Simulation summary

Ba4SiCl4 (C2/m), K substituting for Ba (next to 4 Cl and 2 Si), 1 in 12 | r2SCAN | lattice constant a: 15.90 Å | lattice parameter b: 4.601 Å | lattice constant c: 11.61 Å | mean dopant-site bond length (CN = 6): 3.402 Å | change in average atomic volume: -0.872 %
4Hb-tantalum diselenide (P63/mmc), substitutional Au impurity at the Ta site (site 2 of 2), sublattice concentration 1/12 | r²SCAN+D3(BJ) | lattice constant a: 3.487 Å | lattice constant c: 25.19 Å | mean dopant-site bond length (CN = 6): 2.755 Å | change in average atomic volume: 1.273 %
GeP2Se3Y6 (P-1) | r2SCAN | lattice constant a: 4.063 Å | lattice parameter b: 8.189 Å | lattice constant c: 9.139 Å
Ag2AuMg3, (101) film, ~9 Å thick ({310} of the parent cubic lattice) | PBEsol | lattice constant a: 3.307 Å | lattice parameter b: 10.18 Å | mean nearest-neighbour distance: 2.770 Å | thickness between the outermost atoms: 8.070 Å
K2NaInI4 (P2/m), Br substituting for I (next to 1 In, 3 K and 2 Na), 6.25% Br | HSE06 | lattice constant a: 8.481 Å | lattice parameter b: 4.914 Å | lattice constant c: 8.558 Å | mean dopant-site bond length (CN = 6): 3.361 Å | change in average atomic volume: -1.022 %
Cu2GeS3 (copper germanium sulfide) (Imm2), substitutional Rh impurity at the Ge site, sublattice concentration 1/5 | r2SCAN | lattice constant a: 3.762 Å | lattice parameter b: 11.05 Å | lattice constant c: 5.240 Å | mean dopant-site bond length (CN = 4): 2.272 Å | change in average atomic volume: -0.811 %
Pd2CuAl4 (P4/mmm) | r2SCAN | lattice constant a: 4.216 Å | lattice constant c: 5.950 Å
Sn5Ge3O8 (Pmm2) | r²SCAN+rVV10 | lattice constant a: 5.233 Å | lattice parameter b: 5.241 Å | lattice constant c: 9.263 Å